DFT results

Calculations on a Ga atom (in C2H7GaNO; bonded to O and N, and to 2 O of the surface) of the adsorbed product of the step O-Ga(NMe2)2* + H2O → O-Ga(NMe2)(OH)* + HNMe2 (earlier: Ga(NMe2)3 monomer binds at O-H and loses NMe2 as HNMe2) on hydroxyl-terminated wurtzite ZnO(0001) with bridging OH at a surface density of 5.6 nm⁻² (coverage 0.92 per nm²) with PBEsol ΔSCF on r²SCAN+rVV10 geometries (remark: not checked against measurements; the slab has an unscreened polarization field; the product may have lower forms) yield a core-level Ga 2p3/2 binding-energy shift (relative to Ga bonded to 3 N in gaseous Ga(NMe2)3) of -2.71 eV.
Calculations on the exchange reaction RuCl4(g) + GeH4(g) → RuHCl3(g) + GeH3Cl(g) with PBE0-D3(BJ)//ωB97X-D3(BJ) (remark: not checked against measurements; a ground state's spin is unsure; spin-contaminated) yield a H(TS) − H(separated reactants) at 298 K on the singlet (S = 0) surface of 47.1 kJ/mol.
With PBEsol, we obtain for the band of the antisymmetric Hf-O stretch of O bonded to three Hf and Mo (one mode per cell) at the reacting site after the step MoCl5 → MoCl4* + Cl* on HfO2(-111) (monoclinic, clean surface) (1.3 nm² cell) (remark: such values missed their lab check in r2SCAN+rVV10; the product may have lower forms; less sure, as it couples to atoms that were held) a harmonic wavenumber of 573 cm^-1.
With r²SCAN on HSE06 geometries, we obtain for a substitutional Mn impurity at the Ga site complexed with a Ga vacancy (Mn_Ga–V_Ga) in wurtzite GaN [P6_3mc] (charge +2, spin 5/2, about Cs symmetry, nucleus: Ga with 4 N at 1.93 to 1.94 Å, 5.57 Å from the atom with the most spin, mean of 2 alike) (remark: a state with opposed spins is lower; the ground state is unsure; the isotropic part lacks core polarization; in a test radical the isotropic part was over 25% off the all-electron value) a ⁶⁹Ga isotropic hyperfine coupling of -22.2 MHz and an anisotropic part (A∥ − a_iso)/2 of the ⁶⁹Ga hyperfine interaction of -0.21 MHz.
With r2SCAN, we obtain for a Ga atom (bonded to 5 O; 3.67 Å from the defect) at an O vacancy holding one H (charge -1; as H on metal; the missing O was bonded to 3 In and 1 Zn; nearest metals In at 1.6 Å, In at 2.0 Å, Zn at 2.1 Å, In at 2.7 Å and In at 3.4 Å) in amorphous In-Ga-Zn oxide (In:Ga:Zn = 5:1:3) (remark: such values missed their lab check; a learned potential made the glass; it may ionize in a larger cell; metals trap two of the electrons, and in HSE06 such forms are almost never as stable as charge +1) a quadrupole interaction constant C_Q of the ⁷¹Ga nucleus of -24.8 MHz and a quadrupole asymmetry parameter η of 0.37.
Calculations on a substitutional Sn impurity at the Ga site complexed with a Zn vacancy (Sn_Ga–V_Zn) in InGaZnO4 [P2/m] (with its cations ordered, net spin 1 μB at charge 0 and 0 μB at charge -1) with DD-r²SCAN (remark: one charge is never the lowest (negative U)) yield an E(-/0) - E_VBM of 1.53 eV and an E_CBM - E(-/0) of 2.55 eV.
With LAK on r²SCAN geometries, we obtain for a Zn atom (bonded to 4 O; 3.64 Å from the defect) at an O vacancy (charge +2; the missing O was bonded to 2 Ga and 1 Zn; nearest metals Zn at 2.0 Å, Ga at 2.4 Å, Ga at 3.0 Å, Zn at 3.5 Å and In at 3.6 Å) in amorphous indium gallium zinc oxide with an atomic ratio of In:Ga:Zn = 1:4:1 (remark: such values missed their lab check; a learned potential made the glass) a ⁶⁷Zn NQCC (C_Q) of 40.6 MHz.
Calculations on a substitutional Zr impurity at the Sc site (Zr_Sc) in ScAl [Pm-3m] (rich limits set by the pure elements or spontaneous vacancies, ignoring other compounds) with optB86b-vdW on r²SCAN geometries (remark: not checked against measurements) yield a solution energy of Zr under Sc-rich conditions, relative to bulk Zr of 0.28 eV and a solution energy of Zr under Al-rich conditions, relative to bulk Zr of -0.67 eV.
With HSE06, we obtain for C on Si's site near the interface of nitrided SiO2 on the polar faces of 4H-SiC (1.1 Å into the 4H-SiC from interface 2, the C face, (000-1), of 4H-SiC against nitrided SiO2, at a site bonded to 2 C + 2 N) (remark: one site in one model) a net spin moment, q = -3 of 1 μB, a d_min of the C atom (bond to C, q = -3) of 1.303 angstrom, a q_IAO(C), charge state -3 of -0.01 e and a largest Hirshfeld atomic magnetic moment, on C, in charge state -3 of 0.37 μB.
Calculations on diffusion of silicon along the Σ3 (111)[1-10] symmetrical tilt grain boundary in face-centered cubic copper with r2SCAN (remark: this method missed its lab check) yield a Q = E_f + Em along [1-10] (E_f = 0 if no defect must form) of 1.79 eV, a Q = E_f + Em along [11-2] (E_f = 0 if no defect must form) of 1.79 eV, an activation energy in the easiest direction minus the bulk value of -0.02 eV and a minimum Qgb plus segregation energy, relative to lattice diffusion of -0.05 eV.
Calculations on the 8-formula-unit perovskite SrZrO3 cell containing 1 Zn in place of Zr and 1 vacant O site (lowest arrangement found, stress-free, space group P1, pseudocubic axes a ≤ b ≤ c) with PBEsol (remark: not checked against measurements; includes local shifts around the defects) yield a mean Zr polar displacement along the a axis of 0.040 angstrom, an average b-axis polar displacement of zirconium atoms of 0.014 angstrom and a mean polar displacement Δ_Zr along c of 0.006 angstrom.
Calculations on an O atom (bonded to 1 Si at 1.60 Å and 1 Ga at 1.80 Å with an angle of 118°; 5.2 Å from the defect's centre; 1.1 Å into the amorphous SiO2 from the interface at the Ga face (0001) of GaN) at an O vacancy with added H (charge -1; 0.9 Å into the amorphous SiO2 from the interface at the Ga face (0001) of GaN) in a stack of SiO2/GaN stack with interfaces on the polar GaN faces with HSE06 ΔSCF (remark: atoms' shifts narrowly missed their lab check; one small model of the interface; atoms move off their sites) yield an O 1s chemical shift from the average binding energy in the bulk-like region of the amorphous SiO2 in the absence of the defect of -1.82 eV.